## amorphous Al2O3 on amorphous InGaZnO4, In atom (bonded to 4 O at 2.07 to 2.29 Å and 1 N at 2.14 Å; bonded to the added N; 1.1 Å into the amorphous InGaZnO4 from the interface) at an O vacancy with added N (charge -1; 2.5 Å into the amorphous InGaZnO4 from the interface) in a stack
r2SCAN ΔSCF on HSE06 geometries results
remark: atoms' shifts narrowly missed their lab check; one small model of the interface; includes a wider rearrangement of the stack
In 3d XPS peak shift toward higher binding energy from the average position inside the amorphous InGaZnO4 before the defect is introduced: -0.03 eV

## amorphous In-Ga-Zn oxide (In:Ga:Zn = 4:2:3), In atom (neighbours O at 2.07, 2.08, 2.10 and 2.13 Å; nearest metal Ga at 3.12 Å; 2.49 Å from the defect) at interstitial H (charge +1; as a hydroxyl; nearest metals Zn at 2.4 Å, In at 2.5 Å, Zn at 2.5 Å, In at 2.6 Å and In at 2.6 Å)
LAK ΔSCF on r2SCAN geometries results
remark: not checked against measurements; a learned potential made the glass; without the cell's charged background, about 0.2 eV higher per unit of positive charge
In 3d core-level binding energy shift relative to the In average in the defect-free film: 0.37 eV

## amorphous In-Ga-Zn oxide (In:Ga:Zn = 1:1:2), In atom (neighbours O at 2.03, 2.11, 2.18, 2.22 and 2.31 Å; nearest metal In at 3.00 Å; 2.0 Å from the defect) at an O vacancy (charge +2; the missing O was bonded to 2 In and 2 Zn; nearest metals In at 2.0 Å, Zn at 2.4 Å, In at 2.5 Å, Zn at 3.2 Å and Zn at 3.3 Å)
LAK ΔSCF on r2SCAN geometries results
remark: not checked against measurements; a learned potential made the glass; includes a lasting rearrangement of the glass; without the cell's charged background, about 0.2 eV higher per unit of positive charge
In 3d core-level binding energy shift relative to the In average in the defect-free film: 0.40 eV

## amorphous phase of In-Ga-Zn-O with 3:1:1 cation stoichiometry, metal with a share of the trapped electrons at an O vacancy (charge 0)
HSE06 ΔSCF on r2SCAN geometries results
remark: not checked against measurements; a learned potential made the glass; some sites may ionize in a larger cell; some sites include a lasting rearrangement of the glass
site-averaged In 3d CLS (20 In sites, site BE minus mean In BE in the defect-free film): -0.33 eV
minimum In 3d core-level binding-energy shift over 20 In sites (relative to the In mean in the defect-free film): -0.93 eV
XPS binding-energy shift of In 3d from the indium average in the defect-free film (highest value among 20 sites where the probed atom is In): 0.06 eV
1-sigma scatter of the In 3d core-electron binding energy shift (ΔCEBE) across 20 sites where the atom concerned is indium: 0.29 eV
avg. ΔBE(In 3d) (15 sites bonded to 4 O, vs. mean In BE of the defect-free film): -0.32 eV
avg. ΔBE(In 3d) (3 sites bonded to 5 O, vs. mean In BE of the defect-free film): -0.55 eV

## diamond cubic Si (Fd-3m), As on Si's site next to In on Si's site, charge 0, atom: In with 3 Si at 2.51 Å and 1 As at 2.62 Å, part of the defect
r2SCAN ΔSCF results
remark: such values missed their lab check, which had only other elements; one k-point can split like atoms by about 0.3 eV
In 3d XPS chemical shift vs. In on the Si site (q = -1): 0.65 eV
initial-state term of ΔEB(In 3d) (reference: In on the Si site, defect charge -1): 0.58 eV
core-hole screening contribution to the In 3d binding-energy shift with respect to substitutional In_Si with charge -1: 0.07 eV

## amorphous HfO2 on amorphous In3GaZn2O8, In atom (bonded to 5 O at 2.04 to 2.23 Å; 2.4 Å from the defect's centre; 2.5 Å into the amorphous In3GaZn2O8 from the interface) at an O vacancy (charge +2; 1.6 Å into the amorphous In3GaZn2O8 from the interface) in a stack
HSE06 ΔSCF results
remark: atoms' shifts narrowly missed their lab check; one small model of the interface; includes a wider rearrangement of the stack
In 3d XPS peak shift toward higher binding energy from the average position inside the amorphous In3GaZn2O8 before the defect is introduced: 0.53 eV

## amorphous InGaZnO4 (a-InGaZnO4), In atom (with a share of the trapped electrons; neighbours O at 2.09, 2.13, 2.18 and 2.42 Å; nearest metal Zn at 2.67 Å; 1.81 Å from the defect) at an O vacancy (charge 0; the missing O was bonded to 2 In, 1 Ga and 1 Zn; nearest metals In at 1.8 Å, Zn at 1.9 Å, Ga at 2.2 Å, In at 2.7 Å and Zn at 3.2 Å)
HSE06 ΔSCF on r2SCAN geometries results
remark: not checked against measurements; a learned potential made the glass
In 3d core-level binding energy shift relative to the In average in the defect-free film: -1.02 eV

## amorphous phase of In-Ga-Zn-O with 2:1:1 cation stoichiometry, In atom (with a share of the trapped electrons; neighbours O at 2.10, 2.27 and 2.53 Å; nearest metal Zn at 2.60 Å; 3.08 Å from the defect) at interstitial H (charge -1; as a hydroxyl; nearest metals In at 2.6 Å, In at 2.6 Å, Ga at 2.6 Å, In at 3.0 Å and In at 3.1 Å)
r2SCAN ΔSCF results
remark: not checked against measurements; a learned potential made the glass; it may ionize in a larger cell; metals trap two of the electrons, and in HSE06 such forms are almost never as stable as charge +1; includes a lasting rearrangement of the glass; without the cell's charged background, about 0.2 eV higher per unit of positive charge
In 3d core-level binding energy shift relative to the In average in the defect-free film: -0.49 eV

## amorphous InZnO_x (In/Zn = 1/1), In atom (with a share of the trapped electrons; neighbours O at 2.21, 2.27, 2.36 and 2.41 Å; nearest metal Zn at 2.82 Å; 1.48 Å from the defect) at an O vacancy (charge 0; the missing O was bonded to 1 In and 3 Zn; nearest metals In at 1.5 Å, Zn at 1.7 Å, Zn at 2.4 Å, Zn at 2.4 Å and In at 3.4 Å)
HSE06 ΔSCF on r2SCAN geometries results
remark: not checked against measurements; a learned potential made the glass
In 3d core-level binding energy shift relative to the In average in the defect-free film: -0.22 eV

## amorphous phase of In-Ga-Zn-O with 2:1:2 cation stoichiometry, In atom (with a share of the trapped electrons; neighbours O at 2.15, 2.18 and 2.46 Å; nearest metal In at 2.81 Å; 2.0 Å from the defect) at an O vacancy (charge 0; the missing O was bonded to 2 In and 2 Zn; nearest metals In at 2.0 Å, In at 2.2 Å, Zn at 2.6 Å, Zn at 3.1 Å and In at 3.7 Å)
HSE06 ΔSCF on r2SCAN geometries results
remark: not checked against measurements; a learned potential made the glass; it may ionize in a larger cell
In 3d core-level binding energy shift relative to the In average in the defect-free film: -0.67 eV

## amorphous phase of In-Ga-Zn-O with 10:1:1 cation stoichiometry, In atom (neighbours O at 2.10, 2.11, 2.11 and 2.22 Å; H at 1.97 Å; nearest metal In at 3.24 Å; 1.97 Å from the defect) at an O vacancy holding one H (charge -1; as H on metal; the missing O was bonded to 3 In; nearest metals In at 2.1 Å, In at 2.2 Å, In at 2.4 Å, Ga at 2.9 Å and In at 3.5 Å)
r2SCAN ΔSCF results
remark: not checked against measurements; a learned potential made the glass; it may ionize in a larger cell; metals trap two of the electrons, and in HSE06 such forms are almost never as stable as charge +1; includes a lasting rearrangement of the glass; without the cell's charged background, about 0.2 eV higher per unit of positive charge
In 3d core-level binding energy shift relative to the In average in the defect-free film: 0.08 eV

## amorphous InGaO_x (In/Ga = 1/2), In atom (with a share of the trapped electrons; neighbours O at 2.07, 2.08, 2.11 and 2.19 Å; nearest metal In at 3.15 Å; 3.18 Å from the defect) at interstitial H (charge -1; as a hydroxyl; nearest metals In at 2.4 Å, In at 2.7 Å, In at 2.7 Å, In at 2.8 Å and In at 3.0 Å)
LAK ΔSCF on r2SCAN geometries results
remark: not checked against measurements; a learned potential made the glass; it may ionize in a larger cell; metals trap two of the electrons, and in HSE06 such forms are almost never as stable as charge +1; includes a lasting rearrangement of the glass; without the cell's charged background, about 0.2 eV higher per unit of positive charge
In 3d core-level binding energy shift relative to the In average in the defect-free film: -0.28 eV

## amorphous phase of In-Ga-Zn-O with 4:1:1 cation stoichiometry, In atom (neighbours O at 2.05, 2.09, 2.19, 2.19, 2.20 and 2.26 Å; nearest metal Zn at 3.03 Å), defect-free quenched configuration #3
LAK ΔSCF on r2SCAN geometries results
remark: not checked against measurements; a learned potential made the glass
In 3d core-level binding energy shift relative to the In average in the defect-free film: -0.49 eV

## c-In2O3, substitutional Rh on the In site, charge 0, on the In site with 6 O at 2.18 Å, atom: In with 6 O at 2.14 to 2.22 Å, 3.3 Å from the defect
r2SCAN ΔSCF results
remark: such values missed their lab check, which had only other elements
In 3d binding energy shift with respect to the corresponding site in the pristine bulk: -0.10 eV
ΔEB(In 3d) relative to the perfect-crystal In site average: -0.09 eV
initial-state In 3d binding-energy shift with respect to the corresponding site in the pristine crystal: -0.05 eV
core-hole screening component of the indium 3d XPS chemical shift vs. the same crystallographic site in the defect-free crystal: -0.05 eV

## amorphous In-Ga oxide (In:Ga = 1:1), In atom (with a share of the trapped electrons; neighbours O at 2.10, 2.13, 2.28, 2.28 and 2.40 Å; nearest metal Ga at 2.76 Å; 1.99 Å from the defect) at an O vacancy (charge 0; the missing O was bonded to 3 In and 1 Ga; nearest metals Ga at 1.7 Å, In at 2.0 Å, In at 2.5 Å, In at 2.7 Å and In at 3.2 Å)
r2SCAN ΔSCF results
remark: not checked against measurements; a learned potential made the glass; it may ionize in a larger cell
In 3d core-level binding energy shift relative to the In average in the defect-free film: -0.82 eV

## a-SiO2/a-InGaZnO4 stack, In atom (bonded to 5 O at 1.99 to 2.34 Å; 2.9 Å from the defect's centre; 0.5 Å into the amorphous SiO2 from the interface) at an O vacancy with added Cl (charge +1; 0.6 Å into the amorphous InGaZnO4 from the interface) in a stack
PBEsol ΔSCF on HSE06 geometries results
remark: atoms' shifts narrowly missed their lab check; one small model of the interface; includes a wider rearrangement of the stack
In 3d chemical shift relative to the same atom in the absence of the defect: 0.38 eV
initial-state contribution to the In 3d core-level shift relative to the same atom without the defect: 0.41 eV
final-state component of the In 3d CLS vs. the same atom in the defect-free cell: -0.03 eV

## amorphous phase of In-Ga-Zn-O with 1:2:1 cation stoichiometry, metal with a share of the trapped electrons at an O vacancy (charge 0)
r2SCAN ΔSCF results
remark: not checked against measurements; a learned potential made the glass; some sites include a lasting rearrangement of the glass
XPS binding-energy shift of In 3d from the indium average in the defect-free film (highest value among 11 sites where the probed atom is In): 0.14 eV
1-sigma scatter of the In 3d core-electron binding energy shift (ΔCEBE) across 11 sites where the atom concerned is indium: 0.33 eV
avg. ΔBE(In 3d) (7 sites bonded to 4 O, vs. mean In BE of the defect-free film): -0.37 eV
avg. ΔBE(In 3d) (3 sites bonded to 5 O, vs. mean In BE of the defect-free film): -0.46 eV

## amorphous InZnO_x (In/Zn = 2/1), In atom (neighbours O at 2.05, 2.08, 2.16, 2.17 and 2.28 Å; nearest metal Zn at 3.07 Å; 2.37 Å from the defect) at interstitial H (charge +1; as a hydroxyl; nearest metals In at 2.4 Å, In at 2.7 Å, In at 2.8 Å, In at 2.9 Å and In at 3.3 Å)
LAK ΔSCF on r2SCAN geometries results
remark: not checked against measurements; a learned potential made the glass; without the cell's charged background, about 0.2 eV higher per unit of positive charge
In 3d core-level binding energy shift relative to the In average in the defect-free film: 0.18 eV

## amorphous InGaO_x (In/Ga = 1/5), In atom (with a share of the trapped electrons; neighbours O at 2.23, 2.43, 2.44 and 2.44 Å; nearest metal Ga at 3.04 Å; 2.01 Å from the defect) at an O vacancy holding one H (charge -1; as H on metal; the missing O was bonded to 1 In and 2 Ga; nearest metals Ga at 1.9 Å, In at 2.0 Å, Ga at 2.4 Å, Ga at 3.4 Å and Ga at 3.6 Å)
LAK ΔSCF on r2SCAN geometries results
remark: not checked against measurements; a learned potential made the glass; metals trap two of the electrons, and in HSE06 such forms are almost never as stable as charge +1; without the cell's charged background, about 0.2 eV higher per unit of positive charge
In 3d core-level binding energy shift relative to the In average in the defect-free film: -0.58 eV

## amorphous phase of In-Ga-Zn-O with 5:1:6 cation stoichiometry, In atom (with a share of the trapped electrons; neighbours O at 2.08, 2.24 and 2.26 Å; nearest metal In at 2.93 Å; 1.35 Å from the defect) at an O vacancy (charge 0; the missing O was bonded to 3 In; nearest metals In at 1.3 Å, In at 2.2 Å, In at 3.0 Å, Zn at 3.3 Å and In at 3.3 Å)
HSE06 ΔSCF on r2SCAN geometries results
remark: not checked against measurements; a learned potential made the glass; includes a lasting rearrangement of the glass
In 3d core-level binding energy shift relative to the In average in the defect-free film: -0.41 eV

## amorphous In-Ga-Zn oxide (In:Ga:Zn = 1:3:6), In atom (neighbours O at 2.01, 2.12, 2.17, 2.40 and 2.51 Å; nearest metal Zn at 3.13 Å; 2.28 Å from the defect) at an O vacancy (charge +2; the missing O was bonded to 1 In and 2 Zn; nearest metals In at 2.3 Å, Zn at 2.6 Å, Zn at 2.9 Å, Zn at 2.9 Å and Zn at 3.1 Å)
r2SCAN ΔSCF results
remark: not checked against measurements; a learned potential made the glass; without the cell's charged background, about 0.2 eV higher per unit of positive charge
In 3d core-level binding energy shift relative to the In average in the defect-free film: 0.66 eV

## amorphous InGaO_x (In/Ga = 3/1), In atom (with a share of the trapped electrons; neighbours O at 2.10, 2.13, 2.21 and 2.21 Å; nearest metal In at 3.11 Å; 4.67 Å from the defect) at interstitial H (charge -1; as a hydroxyl; nearest metals In at 2.5 Å, In at 2.5 Å, In at 2.8 Å, In at 3.0 Å and In at 3.1 Å)
LAK ΔSCF on r2SCAN geometries results
remark: not checked against measurements; a learned potential made the glass; it may ionize in a larger cell; metals trap two of the electrons, and in HSE06 such forms are almost never as stable as charge +1; includes a lasting rearrangement of the glass; without the cell's charged background, about 0.2 eV higher per unit of positive charge
In 3d core-level binding energy shift relative to the In average in the defect-free film: -0.21 eV

## amorphous phase of In-Ga-Zn-O with 3:1:2 cation stoichiometry, In atom (neighbours O at 2.04, 2.09, 2.11, 2.17 and 2.23 Å; nearest metal Zn at 2.98 Å), defect-free quenched configuration #7
HSE06 ΔSCF on r2SCAN geometries results
remark: not checked against measurements; a learned potential made the glass
In 3d core-level binding energy shift relative to the In average in the defect-free film: 0.06 eV

## amorphous phase of In-Ga-Zn-O with 1:3:2 cation stoichiometry, In atom (with a share of the trapped electrons; neighbours O at 2.11, 2.19 and 2.33 Å; nearest metal Ga at 2.99 Å; 2.05 Å from the defect) at an O vacancy holding one H (charge -1; as H on metal; the missing O was bonded to 2 In and 1 Ga; nearest metals Ga at 1.8 Å, In at 1.8 Å, In at 2.0 Å, Ga at 3.2 Å and Ga at 3.2 Å)
r2SCAN ΔSCF results
remark: not checked against measurements; a learned potential made the glass; it may ionize in a larger cell; metals trap two of the electrons, and in HSE06 such forms are almost never as stable as charge +1; without the cell's charged background, about 0.2 eV higher per unit of positive charge
In 3d core-level binding energy shift relative to the In average in the defect-free film: -1.00 eV